Calculations on the (11-20) surface of GaAl3AsSb3 in R3m (8.6 Å film) with DFT-LDA (remark: doubtful: it includes the strain energy of another functional's geometry) yield a surface formation energy of 0.70 J/m². Calculations on ordered Al0.75In0.25N (0 1 0) in Cm (film 4.8 angstroms in thickness) with DFT (PBEsol) yield a surface formation energy of 2.06 J/m². Calculations on ordered HgSe0.5Te0.5 (11-20) in P3m1 (film 4.4 angstroms in thickness) with PBE+D3(BJ) yield an electron affinity of 3.57 eV. Calculations on Sr4As2O (1 0 0) in I4/mmm (film 4.8 angstroms in thickness) with SevenNet-0 (machine-learned potential) yield a surface formation energy of 0.46 J/m². Calculations on an atomically thin sheet of 1T-iron(II) chloride in P-3m1 (2-layer slab) with rev-vdW-DF2 yield an energy of cleavage of 0.25 J/m². Calculations on NiAl2 in Immm with DFT (PBE) yield a volume of 13.5 Å3/atom. Calculations on hcp aluminum (10-10) in P63/mmc (film 9.9 angstroms in thickness) with MS2 yield a density of electronic states g(E) within roughly 0.4 eV on either side of the Fermi level of 0.459 states/eV per atom. With hybrid DFT (HSE06), we obtain for chalcopyrite beryllium silicon nitride (1 1 0) (film 5.8 angstroms in thickness) a calculated VBM–CBM gap of 4.29 eV.